According to PBEsol, a film, in (100) orientation, of cobalt digermanide (CoGe$_2$) (≈7 Å thick, Co → Pt substitution at the outermost Co sites) has a mean distance to the nearest neighbour of 2.425 Å, a height between the outermost atoms of 6.070 Å and a distance from a replaced site to the nearest atom of the rest of the film of 2.464 Å.
According to r²SCAN, Ag$_3$Sc$_2$Mg$_2$(0001) surface (R$\bar{3}$m, no. 166) (21.3 Å thin film) has a mean distance to the nearest neighbour of 2.772 Å, a distance between the film's outermost nuclei of 19.93 Å and a shortest distance between two atoms of 2.691 Å.
At the HSE06 level, RbFr$_4$Br$_5$(001) surface (Immm, no. 71) (12.8 Å thin film) shows a mean distance to the nearest neighbour of 3.635 Å, a distance between the film's outermost nuclei of 10.34 Å and a shortest distance between two atoms of 3.591 Å.
According to PBEsol, a (101) film of RhAuIn4 (about 7 Å thick ({111} on the underlying cubic axes), with Ga for the outermost In) has a mean distance to the nearest neighbour of 2.636 Å, a height between the outermost atoms of 5.274 Å and a distance from a replaced site to the nearest atom of the rest of the film of 2.501 Å.
According to r²SCAN, the (001) surface of NbRu6Al5 (Immm) (12.7 Å film) has a mean distance to the nearest neighbour of 2.579 Å, a distance between the film's outermost nuclei of 10.63 Å and a shortest distance between two atoms of 2.557 Å.
At the HSE06 level, the (100) surface of Cu2AlBSe4 (I-4) (10.8 Å film) shows a mean distance to the nearest neighbour of 2.163 Å, a distance between the film's outermost nuclei of 11.47 Å and a shortest distance between two atoms of 1.869 Å.
According to PBEsol, MnNbAs(10$\bar{1}$0) surface (P$\bar{6}$2m, no. 189) (22.3 Å thin film) (remark: not the ground state; doubtful) has a mean distance to the nearest neighbour of 2.477 Å, a distance between the film's outermost nuclei of 20.79 Å and a shortest distance between two atoms of 2.354 Å.
According to r²SCAN, D024 Pd$_3$Zr(0001) surface (11.5 Å thin film) has a mean distance to the nearest neighbour of 2.760 Å, a distance between the film's outermost nuclei of 9.203 Å and a shortest distance between two atoms of 2.749 Å.
According to r²SCAN, Sn$_3$Rh$_2$IrSc$_3$(10$\bar{1}$0) surface (P$\bar{6}$2m, no. 189) (12.8 Å thin film) has a mean distance to the nearest neighbour of 2.713 Å, a distance between the film's outermost nuclei of 10.98 Å and a shortest distance between two atoms of 2.656 Å.
At the r²SCAN level, CoMoGe(001) surface (Pnma, no. 62) (13.9 Å thin film) shows a mean distance to the nearest neighbour of 2.390 Å, a distance between the film's outermost nuclei of 12.95 Å and a shortest distance between two atoms of 2.270 Å.
According to r²SCAN, the (001) surface of MoSn2O6 (P42/mnm) (14.6 Å film) has a mean distance to the nearest neighbour of 1.968 Å, a distance between the film's outermost nuclei of 13.14 Å and a shortest distance between two atoms of 1.738 Å.
At the PBEsol level, the (10-10) surface of LaScPt2Ge2 (P-3m1) (3.8 Å film) shows a mean distance to the nearest neighbour of 2.632 Å, a distance between the film's outermost nuclei of 2.878 Å and a shortest distance between two atoms of 2.445 Å.